{"compound": "Mo₃S₅Te", "system": "sheet", "method": "PBE", "calculated minimum direct energy gap [eV]": 1.550}
{"compound": "BaSrZr2O6", "space_group": "P4/mmm", "system": "+2% biaxial strain in the (001) plane", "method": "r2SCAN", "a-axis lattice constant [angstrom]": 4.262, "unit-cell edge length c [angstrom]": 8.279, "ρ_calc [g/cm³]": 5.559, "mean distance to the closest neighbouring atom [angstrom]": 2.270, "minimum first-shell distance around O [angstrom]": 2.045, "largest O–ligand distance in the first coordination shell [angstrom]": 2.131}